crystal & symmetry & system & method & result \\
\hline
Ag2SrI4 & C2/m & - & PBEsol & electron band mass 0.27 mₑ \\
wurtzite aluminium phosphide & - & (0001) biaxial strain, ε = -1.6% & PET-OMat-S (machine-learned potential) & cell volume per atom 20.4 Å³/atom \\
PtV3N & Pmmm, #47 & - & PBEsol & density of states within about 0.2 eV of the Fermi energy 0.824 states/eV per atom; GH 124.5 GPa; E_Hill 321.2 GPa; Poisson's ratio (Voigt–Reuss–Hill average) 0.290; longitudinal wave velocity of the polycrystalline aggregate 6.405 km s⁻¹; isotropic aggregate VS 3.483 km s⁻¹ \\
TaTlBa2O6 & Fm-3m, #225 & -0.8% axial strain in the [001] direction & PBEsol & lowest zone-centre optic mode frequency (negative when imaginary) -115.7 cm^-1 \\